DFT results

rVV10 predicts that Ta2WMoSe8 (P3m1) has a calculated electronic band gap of 0.00 eV.
DFT (PBEsol) gives Cs3LaSc2S6 (Cm) a calculated electronic band gap of 1.98 eV.
LDA+SOC gives ZrAuCuIn (F-43m) a calculated electronic band gap of 0.00 eV.
r2SCAN meta-GGA gives Ca2ZrFeO6 (Fm-3m) a calculated electronic band gap of 0.00 eV.